Calculated properties

| Compound | Space group | Theory | Result |
|---|---|---|---|
| Pt2CuAl6 | P-3m1 | PET-OMAD-S (machine-learned potential) | bulk modulus 110 GPa |
| Ba2CdO3 | Immm | r²SCAN | volume 18.2 Å³ per atom |